Crystal  System  Method  Remark  Result
Si dangling bond backed by two O and one Si near the SiO2/Si(110) interface  1.4 Å into the amorphous SiO2 from interface 1, total charge 0, reaction: Si• + HCl → Si-Cl + H  HSE06 + transition-state theory with a kT/h prefactor  one path at one site in one model; not checked against measurements  log10 of the ZPE-corrected forward rate constant in s⁻¹ at 125 °C 5.9; log10 of the ZPE-corrected forward rate constant in s⁻¹ at 400 °C 9.0; log10 kr (s⁻¹, ZPE-corrected, T = 125 °C) 3.7; log10 kr (s⁻¹, ZPE-corrected, T = 400 °C) 7.7
ordinary oxygen site in the vicinity of the interface of amorphous HfO2 on amorphous InGaZnO4  2.8 Å into the amorphous InGaZnO4 from interface 2, total charge +1, reaction: O-H → H on another O, sought towards the channel's middle  r2SCAN + transition-state theory with a kT/h prefactor  one path at one site in one model; not checked against measurements  log10 of the ZPE-corrected forward rate constant in s⁻¹ at 125 °C 7.8; log10 of the ZPE-corrected forward rate constant in s⁻¹ at 400 °C 10.1
V_O near the interfaces of a HfO2/SiO2 bilayer on Si(001)  2.1 Å into the amorphous SiO2 from interface 3, the second interface of SiO2 with HfO2, total charge 0, reaction: Si-Si + H2 → Si-H + H-Si  r2SCAN + transition-state theory with a kT/h prefactor  one path at one site in one model; not checked against measurements  log10 of the ZPE-corrected forward rate constant in s⁻¹ at 125 °C -7.0; log10 of the ZPE-corrected forward rate constant in s⁻¹ at 400 °C 1.4; log10 kr (s⁻¹, ZPE-corrected, T = 125 °C) -28.6; log10 kr (s⁻¹, ZPE-corrected, T = 400 °C) -11.4
Si3≡Si• dangling bond near the Si2N2O/Si(001) interface  1.0 Å into the Si from interface 2, total charge 0, reaction: Si-H + H′2 → Si-H′ + HH′  HSE06 + transition-state theory with a kT/h prefactor  one path at one site in one model; this method missed its lab check  log10 of the ZPE-corrected forward rate constant in s⁻¹ at 125 °C -10.8; log10 of the ZPE-corrected forward rate constant in s⁻¹ at 400 °C -0.9; log10 kr (s⁻¹, ZPE-corrected, T = 125 °C) -10.8; log10 kr (s⁻¹, ZPE-corrected, T = 400 °C) -0.9
ordinary oxygen site in the vicinity of the interface of amorphous HfO2 on amorphous InGa3Zn2O8  2.6 Å into the amorphous InGa3Zn2O8 from interface 2, total charge +1, reaction: O-H → H on another O, sought towards the channel's middle  HISS + transition-state theory with a kT/h prefactor  one path at one site in one model; not checked against measurements  log10 of the ZPE-corrected forward rate constant in s⁻¹ at 125 °C 6.6; log10 of the ZPE-corrected forward rate constant in s⁻¹ at 400 °C 9.4
Si dangling bond bonded to two C atoms and one N atom near the interface between nitrided SiO2 and 4H-SiC(11-20)  0.6 Å into the 4H-SiC from interface 1, total charge 0, reaction: Si-H + H2O → Si-OH + H2  RPBE + transition-state theory with a kT/h prefactor  one path at one site in one model; not checked against measurements  log10 of the ZPE-corrected forward rate constant in s⁻¹ at 125 °C 3.2; log10 of the ZPE-corrected forward rate constant in s⁻¹ at 400 °C 7.4; log10 kr (s⁻¹, ZPE-corrected, T = 125 °C) -4.1; log10 kr (s⁻¹, ZPE-corrected, T = 400 °C) 3.1
oxygen vacancy (V_O) in the vicinity of the Al2O3/GaN(0001) interface  0.8 Å into the amorphous Al2O3 from interface 1, the Ga face, (0001), of GaN against Al2O3, total charge 0, reaction: the O vacancy + H2 → 2 H on its cations  HSE06 + transition-state theory with a kT/h prefactor  one path at one site in one model; not checked against measurements  log10 of the ZPE-corrected forward rate constant in s⁻¹ at 125 °C -1.7; log10 of the ZPE-corrected forward rate constant in s⁻¹ at 400 °C 4.5; log10 kr (s⁻¹, ZPE-corrected, T = 125 °C) -13.2; log10 kr (s⁻¹, ZPE-corrected, T = 400 °C) -2.3
threefold-coordinated Si atom with one dangling bond and three O neighbours, near the interface between SiO2 and Si0.5Ge0.5(001) strained to the Si lattice  3.6 Å into the amorphous SiO2 from interface 2, total charge 0, reaction: Si• + HCl → Si-Cl + H  r2SCAN + transition-state theory with a kT/h prefactor  one path at one site in one model; an end point may not be fully relaxed; not checked against measurements  log10 of the ZPE-corrected forward rate constant in s⁻¹ at 125 °C 9.7; log10 of the ZPE-corrected forward rate constant in s⁻¹ at 400 °C 11.2; log10 kr (s⁻¹, ZPE-corrected, T = 125 °C) 2.8; log10 kr (s⁻¹, ZPE-corrected, T = 400 °C) 7.2